* HfSnSe<sub>2</sub>Te<sub>2</sub> (P-3m1), neutral Sn<sub>Se</sub>, vs. pure elements, 24 atoms/cell: SevenNet-0 (machine-learned potential) (remark: doubtful: it includes the strain energy of another functional's geometry) energy of formation 0.87 eV
* ordered Cs<sub>0.4</sub>Li<sub>0.6</sub>I (C2/m): HSE06 formation energy from the elements -1.55 eV per atom
* La<sub>5</sub>CS<sub>4</sub>(110) (I4/m), 6.4 Å thick layer: vdW-DF2 DOS within ~0.2 eV of E<sub>F</sub> 0.795 states/eV per atom
* CdHg4SeTe4 (Imm2), (100) surface, 9.1 Å film: LDA E<sub>vac</sub> − E<sub>CBM</sub> 4.54 eV
* Rb2OsF2Cl4 (C2/m), neutral F interstitial, 36-atom cell, from the pure elements: r2SCAN+D3(BJ) energy of formation -0.54 eV
* La<sub>3</sub>Ag<sub>3</sub>Zn<sub>8</sub> (C2/m), neutral V<sub>La</sub> (site 2 of 2), vs. pure elements, 28 atoms/cell: MACE-MPA-0 (machine-learned potential) energy of formation 2.75 eV
* ordered Cs<sub>0.5</sub>K<sub>0.5</sub>NaTe (P4mm), neutral V<sub>K</sub>, vs. pure elements, 24 atoms/cell: HSE06 (remark: doubtful: it includes the strain energy of another functional's geometry) energy of formation 2.95 eV
* Pt<sub>2</sub>NiCuAl<sub>2</sub> (R3m), neutral H<sub>i</sub>, calculated in a cell of 24 atoms: PBEsol DOS within ~0.4 eV of E<sub>F</sub> 0.546 states/eV per atom
* CoNiGe4 (Fmmm), neutral Ge interstitial, 24-atom cell: HSE06 DOS within ~0.4 eV of E<sub>F</sub> 0.293 states/eV per atom
* BaIr4Ge6 (I-42m): HSE06 calculated band gap 0.00 eV
* MoPt<sub>3</sub>Pd<sub>3</sub>(0001) (P6<sub>3</sub>/m), 4.5 Å thick layer: optB88-vdW DOS within ~0.2 eV of E<sub>F</sub> 1.233 states/eV per atom
* HfTi<sub>2</sub>O, (100)-oriented film, ≈9-Å-thick layer, indices in the ordered crystal's lattice basis: mBEEF DOS within ~0.2 eV of E<sub>F</sub> 0.776 states/eV per atom
* Hf<sub>4</sub>Zr<sub>2</sub>CO<sub>2</sub> (C2/m): LDA DOS within ~0.4 eV of E<sub>F</sub> 0.766 states/eV per atom
* AgCuHgGeSe<sub>4</sub> (I-4), neutral V<sub>Se</sub>, vs. pure elements, 32 atoms/cell: LDA (remark: doubtful: it includes the strain energy of another functional's geometry) energy of formation 1.94 eV
* HfPt4In (P21/m), Ir substituting for Pt (next to 3 Hf, 1 In and 8 Pt), 1 in 16: PBEsol energy of substitution 0.78 eV
* Mo<sub>2</sub>GaC MAX phase: PET-MAD-S 1.6 (machine-learned potential) volume per atom 13.3 Å3/atom